DFT results

IrAsTe in P2_1/c, No. 14, (001) slab, 12.4 Å thick film
functional: DFT (LDA)
electron affinity χ: 4.82 eV

SrPo in Fm-3m, (001) surface, 10.1 Å film
functional: HSEsol
electron affinity χ: 2.38 eV

barium trisulfide in Aea2, No. 41, (010) slab, 8.6 Å thick film
functional: DFT-HSE06
electron affinity χ: 2.80 eV

GaS2 in P-1, sheet, 2 layers
functional: HSE06+D3
electron affinity χ: 3.47 eV

distrontium stannate in Cmce, No. 64, (110) slab, 13.0 Å thick film
functional: DFT-HSE06
electron affinity χ: 2.25 eV

Mg2Cd3Se2Te3 in Imm2, No. 44, (100) slab, 6.7 Å thick film
functional: HISS
remark: doubtful: the cells may differ in a second way, such as a distortion that only some of them made, so their differences needn't come from the stated change
electron affinity χ: 3.53 eV

Ta3O7F in Cmmm, No. 65, (010) slab, 10.7 Å thick film
functional: DFT-HSE06
electron affinity χ: 2.73 eV

SbSeCl in R-3m, sheet, 2 layers
functional: rVV10
electron affinity χ: 4.81 eV

vacancy-ordered double perovskite rubidium hexachlorohafnate, (111) slab, 17.5 Å thick film
functional: DFT-PBEsol
electron affinity χ: 2.78 eV

Sr2AgO2Br in R-3m, No. 166, (11-20) slab, 4.0 Å thick film
functional: DFT-PBEsol
electron affinity χ: 1.73 eV

cesium tetrabromogallate in Pnma, No. 62, (100) slab, 18.2 Å thick film
functional: DFT-r2SCAN
electron affinity χ: 2.76 eV

RbSbS2 in P-1, No. 2, (010) slab, 9.2 Å thick film
functional: DFT-PBEsol
electron affinity χ: 3.20 eV